Calculated properties

Task: estimate the r2SCAN result for H_i at the Σ5 (210)[001] STGB in RuAl (CsCl type) (solute concentration per unit boundary area: 0.84 nm⁻²) (remark: not checked against measurements).
Answer: segregation energy from the same sort of site in bulk RuAl (negative if bound) (most stable site) -0.41 eV